## C12H10ClN3O4 [P-1]
r2SCAN+rVV10 results
shortest C–C bond length: 1.38 Å
shortest C–Cl distance: 1.73 Å

## AuZnGa2 [P21/m]
DFT-r2SCAN results
shortest Ga–Ga bond length: 2.51 Å
shortest Au–Zn distance: 2.58 Å

## NZP-type CsHf2(PO4)3
DFT-r2SCAN results
shortest P–O distance: 1.53 Å
shortest Hf–O distance: 2.06 Å
shortest Cs–O distance: 3.07 Å

## Hf3VFe4 [P4/mmm]
DFT-r2SCAN results
shortest V–Fe distance: 2.59 Å
shortest Hf–Fe distance: 2.69 Å

## Cs4TiS4 [P42/nmc]
r2SCAN+rVV10 results
shortest Ti–S distance: 2.27 Å
shortest Cs–S distance: 3.50 Å

## Sc2Mg2Au3Zn [P-4m2]
DFT-r2SCAN results
shortest Mg–Au distance: 2.86 Å
shortest Mg–Zn distance: 2.86 Å
shortest Sc–Au distance: 2.87 Å

## Ba2AuGeSi2 [Fmmm]
DFT-r2SCAN results
shortest Si–Si bond length: 2.38 Å
shortest Ge–Si distance: 2.46 Å
shortest Au–Si distance: 2.47 Å
shortest Ba–Ge distance: 3.45 Å

## Na4PmTb3S8 [R-3m]
DFT-r2SCAN results
shortest Tb–S distance: 2.76 Å
shortest Pm–S distance: 2.81 Å
shortest Na–S distance: 2.90 Å

## NaMgNpCl6 [P-31c]
r2SCAN+U results
shortest Mg–Cl distance: 2.51 Å
shortest Np–Cl distance: 2.76 Å
shortest Na–Cl distance: 2.87 Å

## AcHI [R-3m]
r2SCAN+rVV10 results
shortest Ac–H distance: 2.52 Å
shortest Ac–I distance: 3.36 Å

## CdIn2Te2Se2 [P1]
r2SCAN+rVV10 results
shortest In–Se distance: 2.61 Å
shortest Cd–Se distance: 2.66 Å
shortest In–Te distance: 2.79 Å

## UFeAl [Amm2]
DFT-r2SCAN results
shortest U–Fe distance: 2.12 Å
shortest Fe–Al distance: 2.53 Å

## LiRaLaS3 [Pnma]
r2SCAN+rVV10 results
shortest Li–S distance: 2.40 Å
shortest La–S distance: 2.87 Å
shortest Ra–S distance: 3.28 Å

## Ti2Ni2Sn [P4/mbm]
DFT-r2SCAN results
shortest Ni–Ni bond length: 2.44 Å
shortest Ti–Ni distance: 2.55 Å
shortest Ni–Sn distance: 2.70 Å

## Rb3KTc2O8 [P-3m1]
DFT-r2SCAN results
shortest Tc–O distance: 1.74 Å
shortest K–O distance: 2.62 Å
shortest Rb–O distance: 2.69 Å

## Ta4Mo [I4/m]
DFT-r2SCAN results
shortest Ta–Mo distance: 2.77 Å

## Li2YIn [Fm-3m]
DFT-r2SCAN results
shortest Li–In distance: 2.96 Å
shortest Li–Y distance: 2.96 Å

## Li3Co2GaO6 [P-3m1]
r2SCAN+U results
shortest Co–O distance: 1.93 Å
shortest Ga–O distance: 1.97 Å
shortest Li–O distance: 2.10 Å

## Y10Al4Ge11 [C2/m]
DFT-r2SCAN results
shortest Ge–Ge bond length: 2.57 Å
shortest Al–Ge distance: 2.65 Å
shortest Y–Ge distance: 2.98 Å

## CsPdPS4 [I4/mcm]
r2SCAN+rVV10 results
shortest P–S distance: 2.05 Å
shortest Pd–S distance: 2.33 Å
shortest Cs–S distance: 3.59 Å

## Sc2MnAg [P4/mmm]
DFT-r2SCAN results
shortest Sc–Mn distance: 2.92 Å
shortest Sc–Ag distance: 2.97 Å

## NaLaCo4P4 [P4/mmm]
DFT-r2SCAN results
shortest Co–P distance: 2.19 Å
shortest Na–P distance: 2.93 Å
shortest La–P distance: 3.15 Å

## Tl2ScPaSe4 [P2/m]
r2SCAN+rVV10 results
shortest Sc–Se distance: 2.75 Å
shortest Pa–Se distance: 2.85 Å
shortest Tl–Se distance: 3.23 Å

## CoSn2F6·6H2O [P-1]
r2SCAN+U+rVV10 results
shortest O–H distance: 0.98 Å
shortest H–F distance: 1.62 Å
shortest Co–O distance: 2.05 Å
shortest Sn–F distance: 2.07 Å